| Compound | Space group | System | Functional | Typical nearest-neighbour Al–Al separation [angstrom] | Typical d$_{NN}$(Al→Ru) [angstrom] | Typical nearest-neighbour Ru–Ru separation [angstrom] |
|---|---|---|---|---|---|---|
| RuAl | Pm-3m | randomly distributed substitutional Ru on Al sites, 2.8 defects per 100 lattice sites, i.e. 6% of the Al sublattice | PBEsol | 2.95 | 2.57 | 2.95 |